Calculated properties

Compound & System & Theory & Remark & Result \\
\hline
4H-silicon carbide & F-Ga pair (F$_{\mathrm{C}}$–Ga$_{\mathrm{Si}}$), 4H polytype, charge +1, spin 1/2, on the hexagonal site of Si and the quasi-cubic site of C, about C1 symmetry, nucleus: C with 4 Si at 1.88 to 1.89 Å, 4.59 Å from the atom with the most spin & r2SCAN on HSE06 geometries & this charge is never the stable one & net spin within the atom's Voronoi cell 0.015 electrons \\
Hf(CpH)(NH2) adsorbed on Hf/N-terminated HfN(100) & - & rev-vdW-DF2 & - & shortest adsorbate-to-substrate Hf–N bond distance 2.13 Å; shortest Hf_ads–Hf_surf distance 3.12 Å; shortest adsorbate-to-substrate C–Hf bond distance 2.47 Å; shortest adsorbate-to-substrate N–Hf bond distance 2.30 Å; longest intra-adsorbate Hf-C bond length 2.46 Å; maximum C-C bond length within the adsorbate 1.55 Å \\
baddeleyite-type hafnia & Nb-Y pair (Nb$_{\mathrm{Hf}}$–Y$_{\mathrm{Hf}}$), lowest-energy configuration for each charge state & HSE06 & the supercell may bias an open shell's anisotropy; not checked against measurements & lowest diagonal component of the elastic dipole tensor in its principal axes, for charge state -1 and a Fermi level at the valence band edge (positive if it swells the crystal) 4.0 eV; middle principal elastic dipole moment at charge -1, Fermi level at VBM (sign convention: positive expands the crystal) 6.2 eV; largest principal elastic dipole component, q = -1, Fermi level referenced to and set at the VBM (positive sign for lattice dilation) 10.0 eV \\
N dopant at the O site of amorphous Ga-Zn-O with cation ratio Ga:Zn = 1:1 & defect of charge 0, nitrogen–gallium bonds 1.88, 1.89 and 1.91 Å long & r²SCAN & a learned potential made the glass & atoms-in-molecules (AIM) charge on that nitrogen atom -1.21 e \\
hydroxylated α-Al2O3(0001), with 15.3 bridging OH per nm² & Br atom (in AlBr; bonded to Al) of the adsorbed product of the step O-H* + O-AlBr2* → (O)2AlBr* + HBr (earlier: AlBr3 monomer binds at O-H and loses Br as HBr), coverage 0.73 per nm² & r2SCAN ΔSCF on r2SCAN+rVV10 geometries & not checked against measurements; the product may have lower forms & Br 3d5/2 binding energy shift relative to Br bonded to Al in gas-phase AlBr$_3$ -3.19 eV; initial-state term of ΔE$_B$(Br 3d5/2) relative to Br attached to Al in AlBr$_3$ gas -2.51 eV; final-state effect on the Br 3d5/2 core-electron binding energy shift from Br bonded to Al in gaseous AlBr$_3$ -0.68 eV \\
Si(100)-(2×1), with one H on each dimer atom & etch step F2(g) → 2 F (together on a further Si), with the surface's Si-Si and Si-H parted, and Si-H formed (the first reaction of F2 near the Si-Si dimer bond of (*Si)2(*SiH)SiF), 1.18 nm² cell & rev-vdW-DF2//r2SCAN+rVV10 & r2SCAN+rVV10 missed its lab check on barriers; another bond may react more easily; other bonds change too; the saddle may be that of another motion & reverse activation energy 7.01 eV \\
interstitial H near the Ge(001)/GeO$_2$ interface & depth of 0.3 Å in amorphous GeO$_2$ from interface 2, 1 O neighbor(s) in charge state +1, 1 O neighbor(s) in charge state -1 & HSE06 & one site in one model; a metastable level; includes a wider rearrangement of the stack; the H stays a proton, with its electrons on the stack's own atoms; this method missed its lab check & ΔQ (0/-1) 15.9 amu^½ Å \\
amorphous GaZnO_x (Ga/Zn = 2/1) & Ga atom (bonded to 5 O; to 4 O without the defect; 2.57 Å from the defect) at an O vacancy holding two H (charge +2; as one H on metal and a hydroxyl; the missing O was bonded to 2 Ga and 1 Zn; nearest metals Zn at 1.7 Å, Ga at 1.8 Å, Ga at 3.1 Å, Ga at 3.3 Å and Ga at 3.3 Å) & LAK on r2SCAN geometries & such values missed their lab check; a learned potential made the glass; includes a lasting rearrangement of the glass; the sign means little, as η is near 1 & NQCC C_Q for Ga-71 25.9 MHz \\
protonolysis channel of the gas-phase ReF6 + (CH3)2NNH2 reaction leading to Re(CH3N(CH3)NH)F5 + HF & - & transition-state theory with Eckart tunneling on PW6B95-D3(BJ)//ωB97X-D3(BJ) & the same calculation in ωB97M-V missed its lab check on rates; overstated, as the saddle lies below the reactants; strong spin-orbit coupling is left out & base-10 logarithm of the limiting high-pressure rate constant k$_∞$ in cm³ molecule⁻¹ s⁻¹ at 100 °C -12.8; base-10 logarithm of the limiting high-pressure rate constant k$_∞$ in cm³ molecule⁻¹ s⁻¹ at 200 °C -13.5; base-10 logarithm of the limiting high-pressure rate constant k$_∞$ in cm³ molecule⁻¹ s⁻¹ at 300 °C -13.9; base-10 logarithm of the limiting high-pressure rate constant k$_∞$ in cm³ molecule⁻¹ s⁻¹ at 400 °C -14.2 \\
clean (0001) surface of ruthenium & band of the symmetric Si-C stretch of CH3 bonded to Ru and Si (one mode per cell) at the reacting site before the step SiMe3* → SiMe2* + Me* (earlier: SiMe3(NMe2) dissociates at its bond to NMe2), computational cell 1.0 nm² in area & rev-vdW-DF2 & not checked against measurements & IR intensity per cell with the field normal to the surface 0.9 km/mol \\
interstitial H near the Si(110)/SiO$_2$ interface & d = 1.3 Å from interface 1 into the a-SiO$_2$, q = +1: bonded to 2 Si, q = -1: bonded to 1 Si, Fermi level at the valence-band maximum of Si, relative to H$_2$ molecules & HISS & one site in one model; its rebonding leaves an atom further out short of a bond; not checked against measurements & ΔH$_f$ (q = 0) 1.45 eV; ΔH$_f$ (q = -1) 2.43 eV \\
α-cristobalite SiO2(101) with 4.9 single silanols per nm² & band of the O-H stretch of weakly hydrogen-bonded OH bonded to Si (the higher in wavenumber of 2 such; one mode per cell) at the reacting site after the step O-H* + MoCl5 → O-MoCl4* + HCl, 1.6 nm² cell & rev-vdW-DF2 & such values missed their lab check in r2SCAN+rVV10; the product may have lower forms & harmonic frequency ω 3592 cm^-1 \\